First-principles data

- InGaZnO4 (amorphous, low density, 5.24 g/cm³), In atom (with a share of the trapped electrons; neighbours O at 2.08, 2.30, 2.40 and 2.42 Å; nearest metal Zn at 2.78 Å; 4.0 Å from the defect) at interstitial H (charge -1; as a hydroxyl; nearest metals Ga at 2.4 Å, Zn at 2.5 Å, Ga at 2.6 Å, Zn at 2.6 Å and Zn at 3.0 Å): DFT-r2SCAN (remark: such values missed their lab check, which had only other elements; a learned potential made the glass; metals trap two of the electrons, and in HSE06 such forms are almost never as stable as charge +1; includes a lasting rearrangement of the glass) quadrupole coupling C_Q of ¹¹⁵In -456 MHz, field-gradient asymmetry η 0.49